Calculated properties

crystal; space group; case; functional; calculated E_gap [eV]
Ti2Ru5Al3; P2/m; (110) surface, 8.3 Å film; DFT (PBEsol); 0.00
tetragonal Ca5Au4Ge; P4/mmm; (101) surface, film 10.4 angstroms in thickness; HSEsol; 0.00